## Mg4Pd3Cu (R-3m)
r2SCAN results
spectral reflectance R(λ) at 450 nm: 58 %
spectral reflectance R(λ) at 550 nm: 61 %
spectral reflectance R(λ) at 633 nm: 79 %
spectral reflectance R(λ) at 650 nm: 82 %

## In2ThSnTe4 (P2/m)
r²SCAN+rVV10 results
energy above the convex hull: 94 meV atom⁻¹
cohesive energy of the solid: 3.80 eV/atom
volumetric mass density: 6.51 g/cc
formation energy with SOC: -0.651 eV/atom